First-principles data

| compound | space group | theory | result |
|---|---|---|---|
| monoclinic C8H18Cl3FeN2O6 | C2 | r2SCAN+U+rVV10 | m*h (4° off [101]) 5.7 m_0; effective hole mass parallel to b 40 m_0 |
| C3H7FeN2O2S | P-1 | r2SCAN+rVV10 | hole band mass in a direction inclined at 3° to [100] 1.8 m_0; hole mass mh at 13° off the b-axis 23 m_0 |
| Ti6O11(OH)2 | C2/m | DFT (r2SCAN) | m*h (20° off [10−1]) 9.4 m_0; effective hole mass parallel to b 13 m_0; m*h (6° off [101]) 19 m_0 |
| monoclinic Ag2MnCr2S6 | C2/m | DFT (r2SCAN) | effective hole mass parallel to b 1.1 m_0; mh* (∥ a) 3.5 m_0; hole effective mass perpendicular to the ab plane 32 m_0 |
| hexagonal K5AgP2 | P63/mmc | r2SCAN+rVV10 | in-plane (ab) hole effective mass 2.6 m_0; hole effective mass along [001] 12 m_0 |
| monoclinic ThS2Cl2 | C2/m | r2SCAN+rVV10 | mh* along [101] 0.83 m_0; m*h (2° off [10−1]) 20 m_0 |
| rhombohedral SrMgAsI | R-3m | r2SCAN+rVV10 | in-plane (ab) hole effective mass 0.94 m_0; hole effective mass along [001] 38 m_0 |
| KAuNpS3 | Cmcm | r2SCAN+rVV10 | mh* (∥ a) 2.4 m_0; hole effective mass along [001] 2.4 m_0 |
| monoclinic Rb2Cu(CO3)2 | C2/m | DFT (r2SCAN) | effective hole mass parallel to b 1.3 m_0 |
| orthorhombic Ag2CdGeS4 | Pmn21 | DFT (r2SCAN) | mh* (∥ a) 0.41 m_0; effective hole mass parallel to b 2.2 m_0; hole effective mass along [001] 2.3 m_0 |
| rhombohedral KNa2SmI6 | R3 | r2SCAN+rVV10 | in-plane (ab) hole effective mass 7.8 m_0; hole effective mass along [001] 3.0 m_0 |
| monoclinic KSmPdO3 | C2/m | DFT (r2SCAN) | effective hole mass parallel to b 0.91 m_0; effective hole mass along a direction tilted 2° from the c axis 30 m_0 |
| tetragonal CrTiGeO6 | P42nm | r2SCAN+U | in-plane (ab) hole effective mass 1.8 m_0; hole effective mass along [001] 2.4 m_0 |
| orthorhombic CdH2SeBr2 | Cmc21 | r2SCAN+rVV10 | mh* (∥ a) 1.1 m_0; hole effective mass along [001] 2.5 m_0; effective hole mass parallel to b 5.4 m_0 |
| tetragonal K4OIBr | I4mm | r2SCAN+rVV10 | in-plane (ab) hole effective mass 1.3 m_0 |
| C30H24CoN4O14 | P-1 | r2SCAN+rVV10 | m*h (6° off [011]) 34 m_0 |
| hexagonal Sr4OI6 | P63mc | r2SCAN+rVV10 | in-plane (ab) hole effective mass 2.0 m_0; hole effective mass along [001] 3.1 m_0 |
| orthorhombic K2Pd3Se4 | Fddd | r2SCAN+rVV10 | mh* (∥ a) 1.1 m_0; effective hole mass parallel to b 1.6 m_0; hole effective mass along [001] 6.5 m_0 |
| triclinic TlPd(SO4)2 | P-1 | DFT (r2SCAN) | m*h (3° off [110]) 6.9 m_0; m*h (8° off [1−10]) 7.2 m_0; hole effective mass at 7° from the normal to the ab plane 39 m_0 |
| tetragonal tin(II) oxysulfate (Sn2O(SO4)) | P-421c | DFT (r2SCAN) | in-plane (ab) hole effective mass 4.3 m_0; hole effective mass along [001] 3.3 m_0 |
| rhombohedral Ac2SiI2 | R-3m | r2SCAN+rVV10 | in-plane (ab) hole effective mass 0.61 m_0; hole effective mass along [001] 21 m_0 |
| K2MoO3S | C2/m | DFT (r2SCAN) | effective hole mass parallel to b 1.7 m_0; m*h (22° off [101]) 7.3 m_0 |
| orthorhombic CuPdGaO4 | Imma | DFT (r2SCAN) | hole effective mass along [001] 2.7 m_0; mh* (∥ a) 3.0 m_0; effective hole mass parallel to b 5.7 m_0 |
| orthorhombic Mg2OsH4 | Cmcm | DFT (r2SCAN) | hole effective mass along [001] 0.28 m_0; effective hole mass parallel to b 0.97 m_0; mh* (∥ a) 1.5 m_0 |
| K2MnF6 | P63mc | r2SCAN+U | in-plane (ab) hole effective mass 16 m_0; hole effective mass along [001] 32 m_0 |
| orthorhombic Lu2TiO5 | Pnma | DFT (r2SCAN) | mh* (∥ a) 0.94 m_0; effective hole mass parallel to b 3.8 m_0; hole effective mass along [001] 7.4 m_0 |
| orthorhombic Sc2S2BrCl | Pmm2 | r2SCAN+rVV10 | mh* (∥ a) 0.37 m_0; effective hole mass parallel to b 0.72 m_0; hole effective mass along [001] 18 m_0 |
| Rb2CoSe2 | Ibam | r2SCAN+rVV10 | hole effective mass along [001] 1.2 m_0 |
| orthorhombic Y4O4Se3 | Amm2 | DFT (r2SCAN) | effective hole mass parallel to b 0.34 m_0; mh* (∥ a) 0.72 m_0; hole effective mass along [001] 3.1 m_0 |
| Ti2O3 | Cc | r2SCAN+U | effective hole mass along a direction tilted 12° from the c axis 2.6 m_0; effective hole mass parallel to b 3.3 m_0; mh* (12° from a*) 9.9 m_0 |
| triclinic C16H14CuIN2S3 | P-1 | r2SCAN+rVV10 | mh* (∥ a) 9.5 m_0 |
| sainfeldite (Ca5(HAsO4)2(AsO4)2·4H2O) | - | DFT (r2SCAN) | hole effective mass along a* 13 m_0; effective hole mass parallel to b 20 m_0; hole effective mass along [001] 39 m_0 |